Calculated properties

[PBEsol+SOC] Pd₅CaSi [P4/mmm]: average DOS within approximately ±0.2 eV of the Fermi level = 0.338 states/eV per atom
[PBEsol] NiFrH [Cmcm]: average DOS within approximately ±0.2 eV of the Fermi level = 0.408 states/eV per atom, GH = 7.52 GPa, Young's modulus (Voigt–Reuss–Hill average) = 20.25 GPa, Hill-averaged Poisson ratio = 0.347, isotropic aggregate VP = 2.163 km/s, vt (polycrystal) = 1.047 km/s
[revTPSS] ZrRuSn [P-62m]: average DOS within approximately ±0.2 eV of the Fermi level = 0.585 states/eV per atom
[OFR2] IrO₂ [P4₂/mnm], +1% uniaxial strain along [100]: average DOS within approximately ±0.2 eV of the Fermi level = 0.500 states/eV per atom, strain energy per atom = 0.283 meV/atom, uniaxial stress σ (positive in tension) = 0.876 GPa